Compound & Space group & System & Method & Remark & Result \\
\hline
corundum aluminum oxide & - & Zr(i) migration, q = +2 & DFT-HSE06 & r2SCAN's value in the smaller cell, where this and the later corrections are taken, differs from the larger cell's by 0.22 eV; this method missed its lab check & diffusion barrier along [0 0 1] 2.86 eV \\
bixbyite yttria & - & P(i) migration, q = +5 & DFT-r2SCAN & r2SCAN's barrier changed by -0.50 eV from the smaller supercell to the larger, so it may not be converged in the cell's size & energy barrier for three-dimensional migration 2.65 eV \\
zincblende aluminum arsenide & - & Ar(i) migration, q = 0 & DFT-r2SCAN & - & energy barrier for three-dimensional migration 1.16 eV \\
zinc beryllium selenide ZnBeSe2 & I-42d, no. 122 & vacancy-mediated Zn self-diffusion, ion charge: 2, path: the easiest & HSE06 on a learned potential's paths & - & migration barrier Em 0.94 eV \\
α-quartz silicon dioxide & - & N–vacancy pair moving on the O sublattice, q = -1 & DFT-HSE06 & At the highest saddle the closed shell isn't the lowest electronic state & migration energy barrier along the [0 0 1] direction 5.11 eV; highest saddle-point energy for solute jumps 4.64 eV \\
rocksalt magnesia & - & As(i) migration, q = -1 & DFT-HSE06 & this method missed its lab check & migration barrier in all three dimensions 0.99 eV \\
β-gallium(III) oxide & - & Ag(i) migration, q = +1 & CCSD(T) embedded in RPA+ & this method missed its lab check & diffusion barrier along [0 1 0] 0.06 eV \\
Ti-Pd-Zn compound Ti3Pd12Zn & P4/mmm, no. 123 & vacancy-mediated Pd self-diffusion, path: the easiest & r²SCAN on a learned potential's paths & - & migration barrier Em 0.91 eV \\
zincblende boron nitride & - & F(i) migration, q = -1 & DFT-r2SCAN & r2SCAN's barrier changed by -0.42 eV from the smaller supercell to the larger, so it may not be converged in the cell's size; this method missed its lab check & migration barrier in all three dimensions 1.20 eV \\
WC-type tantalum mononitride & - & C–vacancy pair moving on the N sublattice & DFT-r2SCAN & - & migration barrier in the (0 0 1) plane 4.69 eV; highest saddle-point energy for solute jumps 4.27 eV; Em (3D, upper bound) 7.48 eV \\
SiC & - & Mn migration by the interstitial mechanism, 3C, charge +2, unpaired electrons: 5 & DFT-HSE06 & this method missed its lab check & migration barrier in all three dimensions 2.53 eV \\
monoclinic zirconium dioxide & - & Sb(i) migration, q = +5 & RPA+ on HSE06's orbitals & r2SCAN's barrier changed by -0.31 eV from the smaller supercell to the larger, so it may not be converged in the cell's size; r2SCAN's value in the smaller cell, where this and the later corrections are taken, differs from the larger cell's by 0.32 eV; In earlier runs, with structures that HSE06 relaxed itself, its barrier was 2.37 eV, so r2SCAN's may not suit this or the later methods; this method missed its lab check & diffusion barrier along [1 0 1] 2.42 eV \\
rutile stannic oxide & - & N–vacancy pair moving on the O sublattice, q = +1 & DFT-HSE06 & - & migration energy barrier along the [0 0 1] direction 2.10 eV; highest saddle-point energy for solute jumps 2.10 eV \\
fluorite-type nickel disilicide & - & Ag–vacancy pair moving on the Ni sublattice & DFT-r2SCAN & In r2SCAN the search met a form with two or more host atoms on other elements' sites, 3.2 eV under the path's top & energy barrier for three-dimensional migration 3.76 eV; highest saddle-point energy for solute jumps 3.52 eV \\
diamond cubic tin & - & Sn(i) migration, path: the easiest & r²SCAN on a learned potential's paths & - & migration barrier Em 0.43 eV \\
monoclinic hafnia & - & Ru(i) migration, q = +1, unpaired electrons: 1 & DFT-HSE06 & this method missed its lab check & migration barrier in the (1 0 0) plane 3.26 eV \\